{"compound": "ferroelectric orthorhombic HfO2", "system": "Ta-on-Hf substitution (Ta_Hf), net magnetization 0 μB (q = +1), 1 μB (q = 0)", "method": "DFT-HSE06", "remark": "such energies were too low in their lab check", "vertical emission energy if radiative (electron capture at charge +1) [eV]": 0.52, "vertical photoionization energy (electron release from charge 0) [eV]": 2.34, "vertical emission energy if radiative (hole capture at charge 0) [eV]": 3.75, "vertical photoionization energy (hole release from charge +1) [eV]": 5.56}